Computed values

With DFT (r2SCAN), we obtain for the (001) surface of Ba15Cu32SnO32 (I-4m2) a surface energy per unit area of 0.79 J/m². Calculations on BiSb3S6 (P2_1/m, #11) with r2SCAN+rVV10 yield a shear modulus of elasticity of 17 GPa and a Young's modulus of 44 GPa.